silylation channel of the gas-phase SnCl4 + Si2H6 reaction leading to Sn(SiH3)Cl3 + SiH3Cl
functional: transition-state theory with Eckart tunneling on CCSD(T)//ωB97X-D3(BJ)
remark: not checked against measurements; its basis overbinds saddles with such heavy atoms, so the barrier is probably too low
log₁₀ of the rate coefficient in cm³ molecule⁻¹ s⁻¹ at 100 °C in the high-pressure limit: -39.7
log₁₀ of the rate coefficient in cm³ molecule⁻¹ s⁻¹ at 200 °C in the high-pressure limit: -34.3
log₁₀ of the rate coefficient in cm³ molecule⁻¹ s⁻¹ at 300 °C in the high-pressure limit: -30.7
log₁₀ of the rate coefficient in cm³ molecule⁻¹ s⁻¹ at 400 °C in the high-pressure limit: -28.2

gas-phase reaction Hf(CH3O)3Cp + HOSiH2OSiH2OH → Hf(OSiH2OSiH2OH)(CH3O)3 + CpH, second reactant: a molecular model of a pair of neighbouring silanols; surface modeled: silica
functional: transition-state theory with Eckart tunneling on PW6B95-D3(BJ)//ωB97X-D3(BJ)
remark: not checked against measurements; a proton relay through the neighboring OH wasn't searched, and can be far lower; another of the model's groups binds in the highest saddle, which may lie too low
log₁₀ of the rate coefficient in cm³ molecule⁻¹ s⁻¹ at 100 °C in the high-pressure limit: -17.2
log₁₀ of the rate coefficient in cm³ molecule⁻¹ s⁻¹ at 200 °C in the high-pressure limit: -17.2
log₁₀ of the rate coefficient in cm³ molecule⁻¹ s⁻¹ at 300 °C in the high-pressure limit: -17.1
log₁₀ of the rate coefficient in cm³ molecule⁻¹ s⁻¹ at 400 °C in the high-pressure limit: -17.1

reaction of Al(CH3)2Cl with CH3OH to form Al(CH3O)(CH3)Cl and CH4 in the gas phase
functional: transition-state theory with Eckart tunneling on CCSD(T)//ωB97X-D3(BJ)
remark: the same calculation in ωB97M-V missed its lab check on rates; overstated, as the saddle lies below the reactants
log₁₀ of the rate coefficient in cm³ molecule⁻¹ s⁻¹ at 100 °C in the high-pressure limit: -12.3
log₁₀ of the rate coefficient in cm³ molecule⁻¹ s⁻¹ at 200 °C in the high-pressure limit: -12.7
log₁₀ of the rate coefficient in cm³ molecule⁻¹ s⁻¹ at 300 °C in the high-pressure limit: -12.9
log₁₀ of the rate coefficient in cm³ molecule⁻¹ s⁻¹ at 400 °C in the high-pressure limit: -13.1

ligand redistribution MoO2Cl2(g) + AlH(CH3)2(g) → MoH(O)2Cl(g) + Al(CH3)2Cl(g)
functional: transition-state theory with Eckart tunneling on r²SCAN-D4//ωB97X-D3(BJ)
remark: not checked against measurements; in ωB97M-V at 300 °C it's limited by collisions, so only an upper bound; overstated, as the saddle lies below the reactants
log₁₀ of the rate coefficient in cm³ molecule⁻¹ s⁻¹ at 100 °C in the high-pressure limit: -9.5
log₁₀ of the rate coefficient in cm³ molecule⁻¹ s⁻¹ at 200 °C in the high-pressure limit: -9.4
log₁₀ of the rate coefficient in cm³ molecule⁻¹ s⁻¹ at 300 °C in the high-pressure limit: -9.4
log₁₀ of the rate coefficient in cm³ molecule⁻¹ s⁻¹ at 400 °C in the high-pressure limit: -9.6